Computed values

Formula, Space group, Case, experiment, Method, Remark, Result
tetragonal magnesium platinum phosphide MgPt5P, P4/mmm, -, -, TM, -, DOS within ~0.2 eV of EF 0.404 states/eV per atom
tetragonal Ag3Pt4Zn intermetallic, I4/mmm, -, -, PET-OMAD-S (machine-learned potential), without LO-TO splitting, highest-frequency Γ mode without LO–TO splitting 207 cm-1
rhombohedral Li8SF6, R-3, -, -, PET-MAD-S 1.6 (machine-learned potential), -, lowest zone-centre optic mode frequency (negative when imaginary) 137.0 cm-1
rhombohedral Hf2PdAl3 intermetallic, R-3m, -, -, HSE06 hybrid DFT, -, volume 17.0 Å^3/atom
CdHgS2, P3m1, -, -, GGA-PBEsol, without LO-TO splitting, highest-frequency Γ mode without LO–TO splitting 291 cm-1
zinc-blende GaN, F-43m, +4.5% shear strain between [110] and [001], "unstrained GaN (zincblende, F-43m): band gap = 3.3 eV (0 K)", HSE06 hybrid DFT, -, calculated minimum vertical band gap 2.822 eV
rhombohedral InGeSb2, R-3m, -, -, WC, -, DOS within ~0.2 eV of EF 0.529 states/eV per atom; Fermi velocity averaged over the Fermi surface 9.770 10⁵ m/s
triclinic CsRbHOBr, P1, same cell size and shape as CsRbHOCl, -, GGA-PBEsol, -, mean nearest-neighbour distance 2.022 angstrom; average first-shell bond length around the Br site 2.580 angstrom
orthorhombic Ba4BiAsO8, Cmmm, -, -, HSE06 hybrid DFT, -, calculated minimum vertical band gap 3.165 eV
monoclinic SrPb2Br5Cl, Cm, -, -, PET-OMat-S (machine-learned potential), without LO-TO splitting, highest-frequency Γ mode without LO–TO splitting 171 cm-1
tetragonal barium gold silicide BaAu2Si2, I4/mmm, -, -, HISS+SOC, -, C33 157.5 GPa; C44 67.21 GPa; ν (Hill average) 0.285; longitudinal wave velocity of the polycrystalline aggregate 4.061 km s⁻¹; aggregate shear-wave velocity VS 2.227 km s⁻¹; Debye temperature from elastic wave velocities 268.5 K
monoclinic ordered ZnS0.4Se0.2Te0.4, Cm, -, -, DFT-LDA, doubtful: it includes the strain energy of another functional's geometry, formation energy per atom -0.48 eV atom⁻¹
monoclinic SbTe5, P2/m, -, -, HSEsol, without LO-TO splitting, highest-frequency Γ mode without LO–TO splitting 153 cm-1
HfZrMoRh, P4mm, -, -, MS-B86bl, -, formation energy per atom -0.50 eV atom⁻¹
cubic IrAg7 intermetallic, Fm-3m, -, -, GGA-PBEsol, -, DOS within ~0.2 eV of EF 0.415 states/eV per atom
trigonal Cd2ZnSSe2, P3m1, -, -, GGA-PBEsol, -, lowest zone-centre optic mode frequency (negative when imaginary) 31.78 cm-1